Computed values

Task: estimate the LDA result for NiCo4Pd intermetallic (P2/m) (remark: doubtful: it includes the strain energy of another functional's geometry).
Answer: ΔE_f 0.09 eV/atom

Task: estimate the PBEsol result for Sn3Se4Te2 (P-3m1) (remark: doubtful: it includes the strain energy of another functional's geometry).
Answer: ΔE_f -0.19 eV/atom

Task: estimate the r2SCAN+rVV10 result for rhodium antimonide (Rh3Sb) (I4/mmm).
Answer: ΔE_f -0.22 eV/atom

Task: estimate the PBEsol result for Ag2MnSnS4 (I-42m).
Answer: ΔE_f -0.13 eV/atom

Task: estimate the LDA result for Y2GeBr2 (R-3m).
Answer: ΔE_f -1.74 eV/atom

Task: estimate the r²SCAN result for Ti2InAl (I-4m2).
Answer: ΔE_f -0.28 eV/atom

Q: What does PET-OMAD-S (machine-learned potential) give for Pb2Zn2Se3Te (Pm)?
A: The ΔE_f is -0.46 eV/atom.

Task: estimate the r2SCAN+rVV10 result for BaNiGa intermetallic (P-6m2).
Answer: ΔE_f -0.22 eV/atom

Q: What does PET-OMat-S (machine-learned potential) give for Cu2HgSiSTe2Se (Cm)?
A: The ΔE_f is -0.20 eV/atom.

Task: estimate the PBEsol result for LaAu2ZnAl2 (P-3m1).
Answer: ΔE_f -0.57 eV/atom

Task: estimate the r²SCAN result for lanthanum titanium tantalum oxide (LaTi2TaO8) (I-4m2).
Answer: ΔE_f -3.21 eV/atom

Task: estimate the PET-OMAD-S (machine-learned potential) result for BaIn2H2 (P-3m1).
Answer: ΔE_f -0.39 eV/atom

Task: estimate the RPA@r2SCAN result for Sc2SeTe (R-3m).
Answer: ΔE_f -1.51 eV/atom

Q: What does HSE06 give for HfTi3P2 (I4mm) (remark: doubtful: it includes the strain energy of another functional's geometry)?
A: The ΔE_f is -1.18 eV/atom.

Q: What does HSE06 give for vanadium boride (VB4) (Immm)?
A: The ΔE_f is -0.33 eV/atom.

Q: What does LDA give for indium gallium aluminum antimonide (InGaAl3Sb5) (Imm2)?
A: The ΔE_f is -0.12 eV/atom.

Task: estimate the r²SCAN result for Ag2In intermetallic (C2/c).
Answer: ΔE_f -0.04 eV/atom

Q: What does HSE06 give for hafnium molybdenum silicide (HfMoSi) (P-62m)?
A: The ΔE_f is -0.67 eV/atom.

Task: estimate the r2SCAN+D4 result for In3AlAs3Sb (Pmm2) (remark: doubtful: it includes the strain energy of another functional's geometry).
Answer: ΔE_f -0.36 eV/atom

Q: What does r²SCAN give for magnesium calcium oxide (MgCa3O4) (Pmmm)?
A: The ΔE_f is -3.10 eV/atom.

Task: estimate the HSE06 result for Cu3AuZn4 intermetallic (P4/mmm) (remark: doubtful: it includes the strain energy of another functional's geometry).
Answer: ΔE_f -0.14 eV/atom

Q: What does AM05 give for Sc6BiAs2Se3 (C2/m)?
A: The ΔE_f is -1.44 eV/atom.

Task: estimate the LDA result for Ca2Os2Ge2C (C2/m) (remark: doubtful: it includes the strain energy of another functional's geometry).
Answer: ΔE_f -0.42 eV/atom

Q: What does HSE06 give for copper zinc telluride (CuZn3Te4) (P-43m)?
A: The ΔE_f is -0.44 eV/atom.